Compound; System; Functional; Remark; Arrhenius activation energy of molecular desorption at 250 °C [eV]; log10 of the molecular desorption rate constant in s⁻¹ at 150 °C; log10 of the molecular desorption rate constant in s⁻¹ at 250 °C; log10 of the molecular desorption rate constant in s⁻¹ at 350 °C
methylated amorphous SiO2 with 2.8 × 10¹⁴ Si-CH3/cm² and 1.4 × 10¹⁴ OH/cm² (SiOCH model); "bis(cyclopentadienyl)ruthenium adsorbed on a full inhibitor layer of acetic acid (bound by AcOH + OH* → C2H3O2* + H2O; 0.7 per nm²), 1.45 nm² cell"; transition-state theory on rev-vdW-DF2//r²SCAN+rVV10; "not checked against measurements; one patch of a glass that a learned potential made; the slab may have a lower form; with estimated vibrations"; 0.39; 11.6; 12.5; 13.1